{"formula": "tetragonal GaAl₂P₂As", "sg": "I-4m2", "xc": "HSE06@PBE", "calculated Eg (direct) [eV]": 2.461}
{"formula": "trigonal TaNbSi", "sg": "P3m1", "xc": "rVV10", "density of states within about 0.2 eV of the Fermi energy [states/eV per atom]": 0.495, "average Fermi velocity [10⁵ m/s]": 4.923}